Calculated properties

omega-phase Ti, +0.5% uniaxial strain along [0001] | DFT (r2SCAN) (remark: doubtful: the average over energy may be far from the value at the Fermi level itself, and can even change the other way) | density of states within about 0.2 eV of the Fermi level 0.846 states/eV per atom
Pb3C (space group Cmme) | DFT (r2SCAN) | density of states within about 0.2 eV of the Fermi level 0.400 states/eV per atom
intermetallic BaAg2 (space group P6/mmm, hexagonal) | SG4 | density of states within about 0.2 eV of the Fermi level 0.406 states/eV per atom | mean Fermi velocity 5.721 10⁵ m/s | shear modulus (Hill average) 16.68 GPa | Young's modulus (Hill average) 43.50 GPa | elastic constant C11 73.91 GPa | elastic constant C12 41.13 GPa
manganese rhenium boride MnReB8 (space group P2/m, monoclinic) | hybrid DFT (HSE06) | density of states within about 0.2 eV of the Fermi level 0.125 states/eV per atom | spin polarisation near the Fermi level 22.67 % | largest spin moment on one atom 1.697 μB